According to r2SCAN, substitutional Cd on the Cu site (CdCu) in rhombohedral cuprous nitrate (CuNO3) (space group #167) (sublattice concentration 1/8) has a R(589 nm) of 45.72 %, a refractive index at 589 nm of 1.254, an Im(ñ) at 589 nm of 2.040, a refractive index at 193 nm of 1.475 and an Im(ñ) at 193 nm of 0.774.
At the PBEsol level, orthorhombic Ru2SrBaO6 (space group #44) (remark: doubtful: two programs disagree under PBEsol) shows a R(589 nm) of 14.18 %, an Im(ñ) at 589 nm of 0.636 and an Im(ñ) at 193 nm of 1.125.
At the PBEsol level, cubic Co4IrAl (space group #216) shows a R(589 nm) of 62.31 %, a refractive index at 589 nm of 3.292, an Im(ñ) at 589 nm of 4.065, a refractive index at 193 nm of 1.879 and an Im(ñ) at 193 nm of 1.711.
At the revTPSS level, W2HfTiSi2Ge6 (space group C2) shows a R(589 nm) of 54.03 %, a refractive index at 589 nm of 4.383, an Im(ñ) at 589 nm of 3.026, a refractive index at 193 nm of 1.743 and an Im(ñ) at 193 nm of 3.490.
According to GW (G0W0@r2SCAN), orthorhombic BiLaO2IBr (space group #44) has a R(589 nm) of 15.54 %, a refractive index at 589 nm of 2.301, an Im(ñ) at 589 nm of 0.000, a refractive index at 193 nm of 2.843 and an Im(ñ) at 193 nm of 1.540.
According to r2SCAN, tetragonal ScHf3As2 (space group #115) has a R(589 nm) of 47.45 %, a refractive index at 589 nm of 3.093, an Im(ñ) at 589 nm of 2.606, a refractive index at 193 nm of 2.035 and an Im(ñ) at 193 nm of 2.167.
According to G0W0+BSE, orthorhombic bismuth metasilicate (Bi2SiO5) (space group #36) has a R(589 nm) of 13.98 % and a refractive index at 589 nm of 2.195.
According to r2SCAN, orthorhombic Al3Pt3Zr2Hf (space group #38) (remark: doubtful: the cells may differ in a second way, such as a distortion that only some of them made, so their differences needn't come from the stated change) has a R(589 nm) of 53.37 %, a refractive index at 589 nm of 3.423, an Im(ñ) at 589 nm of 3.131, a refractive index at 193 nm of 1.884 and an Im(ñ) at 193 nm of 2.164.
According to r2SCAN, tetragonal TiHfN2 (space group #141) has a R(589 nm) of 84.11 %, a refractive index at 589 nm of 0.405, a refractive index at 193 nm of 2.396 and an Im(ñ) at 193 nm of 1.439.
According to PBEsol, tetragonal zirconium monosulfide (ZrS) (space group #109) has a R(589 nm) of 46.08 %, a refractive index at 589 nm of 3.350, an Im(ñ) at 589 nm of 2.434, a refractive index at 193 nm of 2.574 and an Im(ñ) at 193 nm of 2.009.
At the r2SCAN level, a neutral Cd-site vacancy (VCd) in cubic cadmium monoxide (CdO) (space group #223) (24 atoms/cell) shows a R(589 nm) of 7.458 %, a refractive index at 589 nm of 1.609, an Im(ñ) at 589 nm of 0.385, a refractive index at 193 nm of 1.684 and an Im(ñ) at 193 nm of 0.456.
According to SCAN, substitutional O on the N site (ON) (next to 3 In and 1 Sc) in trigonal AlIn3Sc2N6 (space group #157) (dopant: O, 16.7%) has a R(589 nm) of 13.06 %, a refractive index at 589 nm of 2.080, an Im(ñ) at 589 nm of 0.289, a refractive index at 193 nm of 2.119 and an Im(ñ) at 193 nm of 1.672.
According to r2SCAN, substitutional Ga on the Zn site (GaZn) (site 2 of 2) in tetragonal Zn7MgO8 (space group #119) (sublattice concentration 1/14) has a R(589 nm) of 3.758 %, a refractive index at 589 nm of 1.480, an Im(ñ) at 589 nm of 0.031, a refractive index at 193 nm of 1.944 and an Im(ñ) at 193 nm of 0.425.
According to HSE06+BSE, triclinic Sc2SbAsO8 (space group #2) has a R(589 nm) of 12.62 % and a refractive index at 589 nm of 2.102.
At the MS-B86bl level, Mg2GeO4 (space group I41/amd) shows a R(589 nm) of 8.553 %, a refractive index at 589 nm of 1.827, an Im(ñ) at 589 nm of 0.000, a refractive index at 193 nm of 1.962 and an Im(ñ) at 193 nm of 0.311. Experimentally, Mg2GeO4 (spinel, Fd-3m) has a refractive index of 1.768 (at 589 nm).
According to r2SCAN+rVV10, a substitutional Co atom (CoC) (site 1 of 2) in graphite (carbon) (space group #194) (dopant: Co, 6.25%) has a R(589 nm) of 19.97 %, a refractive index at 589 nm of 1.607, an Im(ñ) at 589 nm of 1.111, a refractive index at 193 nm of 0.835 and an Im(ñ) at 193 nm of 1.010.
According to PBEsol, theta-CuAl2 (space group #140) has a R(589 nm) of 73.37 %, a refractive index at 589 nm of 3.184, an Im(ñ) at 589 nm of 5.506, a refractive index at 193 nm of 0.529 and an Im(ñ) at 193 nm of 2.125.
At the PBEsol level, tetragonal Fe6WMoSi4 (space group #139) shows a R(589 nm) of 56.39 % and a refractive index at 193 nm of 2.354.
According to r2SCAN, Heusler AlCu2Ti has a R(589 nm) of 42.13 %, a refractive index at 589 nm of 2.588, an Im(ñ) at 589 nm of 2.240, a refractive index at 193 nm of 1.423 and an Im(ñ) at 193 nm of 2.757.
At the r2SCAN level, monoclinic Cd11AlFe2 (space group #8) shows a R(589 nm) of 69.10 %, a refractive index at 589 nm of 2.793, an Im(ñ) at 589 nm of 4.666, a refractive index at 193 nm of 0.356 and an Im(ñ) at 193 nm of 1.691.
According to PBEsol, cubic Al4TaHf (space group #216) has a R(589 nm) of 55.41 %, a refractive index at 193 nm of 1.439 and an Im(ñ) at 193 nm of 2.723.
According to r2SCAN, K substituting for Ca in CaAl2O4 (space group P21/m) (1 in 4) (remark: doubtful: the moment doesn't fit the electron count, so bands are partly filled on this k-mesh) has a R(589 nm) of 3.867 %, a refractive index at 589 nm of 1.478, an Im(ñ) at 589 nm of 0.097, a refractive index at 193 nm of 2.049 and an Im(ñ) at 193 nm of 0.099.
According to SCAN, InGaS2 (space group I4/mcm) has a R(589 nm) of 20.35 %, a refractive index at 589 nm of 2.579, a refractive index at 193 nm of 1.858 and an Im(ñ) at 193 nm of 1.737.
According to PBEsol, monoclinic MgAs3P (space group #7) has a R(589 nm) of 41.98 %, a refractive index at 589 nm of 4.316, an Im(ñ) at 589 nm of 1.224, a refractive index at 193 nm of 1.342 and an Im(ñ) at 193 nm of 2.542.
At the v2-sregTM level, substitutional Ga on the Si site (GaSi) (site 1 of 4) in trigonal PbSi2C3 (space group #156) (sublattice concentration 1/12) shows a R(589 nm) of 29.70 %, a refractive index at 589 nm of 3.302, an Im(ñ) at 589 nm of 0.529, a refractive index at 193 nm of 2.664 and an Im(ñ) at 193 nm of 2.717.
According to LDA, D03 Ta3W (remark: doubtful) has a R(589 nm) of 50.35 %, a refractive index at 589 nm of 3.137, an Im(ñ) at 589 nm of 2.856 and an Im(ñ) at 193 nm of 3.191.
According to v2-sregTM, tetragonal Sn2SeTe (space group #141) has a R(589 nm) of 69.56 %, a refractive index at 589 nm of 4.051, an Im(ñ) at 589 nm of 5.266, a refractive index at 193 nm of 1.310 and an Im(ñ) at 193 nm of 1.954.
At the PBEsol level, hexagonal Mg6Ba2Si3 (space group #189) shows a R(589 nm) of 56.19 %, a refractive index at 589 nm of 3.719, an Im(ñ) at 589 nm of 3.419, a refractive index at 193 nm of 0.568 and an Im(ñ) at 193 nm of 1.635.
At the r2SCAN level, CsCl-type MnNi shows a R(589 nm) of 48.92 %, a refractive index at 589 nm of 2.325, an Im(ñ) at 589 nm of 2.674, a refractive index at 193 nm of 0.904 and an Im(ñ) at 193 nm of 1.718.
At the r2SCAN level, tetragonal SnBa4S5 (space group #87) (remark: doubtful) shows a R(589 nm) of 21.93 % and an Im(ñ) at 589 nm of 1.043.
According to PBEsol, monoclinic Nb4TaHfB8 (space group #12) has a R(589 nm) of 50.43 %, a refractive index at 589 nm of 3.229, a refractive index at 193 nm of 2.011 and an Im(ñ) at 193 nm of 2.044.
According to N12, tetragonal Ag6GeSO8 (space group #141) has a R(589 nm) of 19.69 %, a refractive index at 589 nm of 2.517, an Im(ñ) at 589 nm of 0.409, a refractive index at 193 nm of 1.865 and an Im(ñ) at 193 nm of 0.699.